Simulation summary

a single adatom of Mo on the Cu(100) substrate capped with one pseudomorphic Pd layer was studied in r2SCAN+rVV10 (remark: this method missed its lab check on metal adatoms; the adatom is metastable, as it's lower once it enters or rearranges the surface; the adatom is partly embedded, or the surface buckles under it; functionals disagree on its spin; the added element's arrangement is assumed), where its atomic adsorption energy with respect to the isolated atom (negative means binding) equals -3.408 eV.
a single Co adatom on Co(0001) with Ge in a quarter of its top layer was studied in r2SCAN+rVV10 (remark: this method missed its lab check on metal adatoms; the added element's arrangement is assumed), where its atomic adsorption energy with respect to the isolated atom (negative means binding) equals -3.155 eV.
Within RPBE, an adsorbed Ir monomer on W(110) stretched biaxially by 1.5% (remark: the same calculation in r2SCAN+rVV10 missed its lab check on metal adatoms) is found to have an atomic adsorption energy with respect to the isolated atom (negative means binding) of -7.120 eV.
an adsorbed Cu monomer on a pseudomorphic Ir double layer on Rh(111) was studied in r2SCAN+rVV10 (remark: this method missed its lab check on metal adatoms; the program warned about an electronic state; the slab's magnetism may be an artefact; the added element's arrangement is assumed), where its atomic adsorption energy with respect to the isolated atom (negative means binding) equals -3.706 eV.
a single Ru adatom on two layers of pseudomorphic Ag on Mo(110) was studied in r2SCAN+rVV10 (remark: this method missed its lab check on metal adatoms; the added element's arrangement is assumed), where its atomic adsorption energy with respect to the isolated atom (negative means binding) equals -2.947 eV.
Within r2SCAN+rVV10, a single Ru atom adsorbed on Si(111) with a monolayer of Cl (one atop each top-layer Si atom) (remark: this method missed its lab check on metal adatoms; the adatom is metastable, as it's lower once it enters or rearranges the surface; it lies within the top layers, so is no ordinary adatom; may depend on the cell and k-mesh) is found to have an atomic adsorption energy with respect to the isolated atom (negative means binding) of -4.363 eV.
Within r2SCAN+rVV10, a single Ti adatom on Ir(111) (remark: this method missed its lab check on metal adatoms) is found to have an atomic adsorption energy with respect to the isolated atom (negative means binding) of -6.432 eV.
Within RPBE, an isolated Cu adatom on Ta(110) whose top layer contains In at a fraction of 1/4 (remark: the same calculation in r2SCAN+rVV10 missed its lab check on metal adatoms; the added element's arrangement is assumed) is found to have an atomic adsorption energy with respect to the isolated atom (negative means binding) of -3.062 eV.
a single Mg adatom on Ni(111) was studied in r2SCAN+rVV10 (remark: this method missed its lab check on metal adatoms), where its atomic adsorption energy with respect to the isolated atom (negative means binding) equals -2.439 eV.
Within r2SCAN+rVV10, an adsorbed Ge monomer on clean θ-TaN(0001) (Ta-terminated) (remark: not checked against measurements; the program warned about an electronic state; the slab's magnetism may be an artefact) is found to have an atomic adsorption energy with respect to the isolated atom (negative means binding) of -5.225 eV.
Within GGA-PBEsol, a single W adatom on C-covered Ru(0001) (θ_C = 0.25 ML) (remark: the same calculation in r2SCAN+rVV10 missed its lab check on metal adatoms; the adatom is metastable, as it's lower once it enters or rearranges the surface; the added element's arrangement is assumed) is found to have an atomic adsorption energy with respect to the isolated atom (negative means binding) of -7.832 eV.
Within rev-vdW-DF2, a single F adatom on 1L-WSe2 (remark: not checked against measurements) is found to have an atomic adsorption energy with respect to the isolated atom (negative means binding) of -1.903 eV.